First-principles data

[DFT (r2SCAN)] YCuGa [Imm2], element: H: average binding energy of interstitial H = 0.40 eV/atom, relative volume change on filling with hydrogen = 2.3 %, inserted H per f.u. = 0.5, E_hull of the H-filled phase (that phase excluded from the hull) = 36 meV atom⁻¹
[DFT (r2SCAN)] Tm8Rh3Ir5 [Pm-3m], element: H (remark: 4f levels left out): average binding energy of interstitial H = 0.26 eV/atom, relative volume change on filling with hydrogen = 2.4 %, inserted H per f.u. = 2, E_hull of the H-filled phase (that phase excluded from the hull) = 32 meV atom⁻¹, ΔV per inserted H atom = 3.7 Å³
[DFT (r2SCAN)] Ni4ZnIn [Amm2], element: H: average binding energy of interstitial H = 0.45 eV/atom, relative volume change on filling with hydrogen = 2.2 %, E_hull of the H-filled phase (that phase excluded from the hull) = 6 meV atom⁻¹, abs(ΔV) per H atom added = 1.6 Å³, mean hydrogen binding energy in the H-filled host = 0.45 eV
[DFT (r2SCAN)] ScMgNi4 [F-43m], element: H: average binding energy of interstitial H = 0.09 eV/atom, relative volume change on filling with hydrogen = 25.8 %, inserted H per f.u. = 6, E_hull of the H-filled phase (that phase excluded from the hull) = 52 meV atom⁻¹, ΔV per inserted H atom = 3.4 Å³
[DFT (r2SCAN)] Gd2CdGe2 [P4/mbm], element: H: average binding energy of interstitial H = 0.04 eV/atom, relative volume change on filling with hydrogen = 7.7 %, inserted H per f.u. = 2, E_hull of the H-filled phase (that phase excluded from the hull) = 68 meV atom⁻¹, abs(ΔV) per H atom added = 4.4 Å³
[DFT (r2SCAN)] Ca2Cu2In [Immm], element: H: average binding energy of interstitial H = 0.38 eV/atom, relative volume change on filling with hydrogen = 11.8 %, inserted H per f.u. = 4, E_hull of the H-filled phase (that phase excluded from the hull) = 129 meV atom⁻¹
[DFT (r2SCAN)] BaSrSi [Pnma], element: H: average binding energy of interstitial H = 0.30 eV/atom, relative volume change on filling with hydrogen = 2.5 %, inserted H per f.u. = 1, E_hull of the H-filled phase (that phase excluded from the hull) = 128 meV atom⁻¹, abs(ΔV) per H atom added = 2.7 Å³
[DFT (r2SCAN)] Sm2Rh2In [P4/mbm], element: H (remark: 4f levels left out): average binding energy of interstitial H = 0.51 eV/atom, relative volume change on filling with hydrogen = 6.0 %, inserted H per f.u. = 2, E_hull of the H-filled phase (that phase excluded from the hull) = 48 meV atom⁻¹, ΔV per inserted H atom = 3.3 Å³
[DFT (r2SCAN)] GdCuSi [P-6m2], element: H: average binding energy of interstitial H = 0.26 eV/atom, relative volume change on filling with hydrogen = 0.3 %, inserted H per f.u. = 1, E_hull of the H-filled phase (that phase excluded from the hull) = 95 meV atom⁻¹, ΔV per inserted H atom = 0.2 Å³
[DFT (r2SCAN)] B2 LuAu, element: H: average binding energy of interstitial H = -0.02 eV/atom, relative volume change on filling with hydrogen = 23.5 %, inserted H per f.u. = 2, E_hull of the H-filled phase (that phase excluded from the hull) = 252 meV atom⁻¹, ΔV per inserted H atom = 5.1 Å³
[DFT (r2SCAN)] YNi4Si [Cmmm], element: H: average binding energy of interstitial H = 0.20 eV/atom, relative volume change on filling with hydrogen = 8.0 %, inserted H per f.u. = 2, abs(ΔV) per H atom added = 3.2 Å³, mean hydrogen binding energy in the H-filled host = 0.20 eV
[DFT (r2SCAN)] UPtIn [P-62m], element: H: average binding energy of interstitial H = 0.18 eV/atom, relative volume change on filling with hydrogen = 3.1 %, inserted H per f.u. = 0.67, E_hull of the H-filled phase (that phase excluded from the hull) = 32 meV atom⁻¹, ΔV per inserted H atom = 3.1 Å³
[DFT (r2SCAN)] Ho3Mg3CuGa2 [P-62m], element: H (remark: 4f levels left out): average binding energy of interstitial H = 0.47 eV/atom, relative volume change on filling with hydrogen = -0.2 %, inserted H per f.u. = 1, E_hull of the H-filled phase (that phase excluded from the hull) = 33 meV atom⁻¹, abs(ΔV) per H atom added = 0.4 Å³
[DFT (r2SCAN)] YScCu2Ge2 [P-3m1], element: H: average binding energy of interstitial H = 0.14 eV/atom, relative volume change on filling with hydrogen = 3.8 %, E_hull of the H-filled phase (that phase excluded from the hull) = 61 meV atom⁻¹, abs(ΔV) per H atom added = 2.0 Å³, mean hydrogen binding energy in the H-filled host = 0.14 eV
[DFT (r2SCAN)] GdZnSi [P-6m2]: average binding energy of interstitial H = 0.37 eV/atom, relative volume change on filling with hydrogen = 1.7 %, inserted H per f.u. = 1, E_hull of the H-filled phase (that phase excluded from the hull) = -27 meV atom⁻¹, mean hydrogen binding energy in the H-filled host = 0.37 eV
[DFT (r2SCAN)] LuNi4B [P6/mmm]: average binding energy of interstitial H = 0.20 eV/atom, relative volume change on filling with hydrogen = 1.5 %, inserted H per f.u. = 0.5, E_hull of the H-filled phase (that phase excluded from the hull) = 7 meV atom⁻¹, mean hydrogen binding energy in the H-filled host = 0.20 eV
[r²SCAN+U] Ag2Mn3O8 [C2/m], element: H: average binding energy of interstitial H = 1.73 eV/atom, relative volume change on filling with hydrogen = 17.7 %, inserted H per f.u. = 2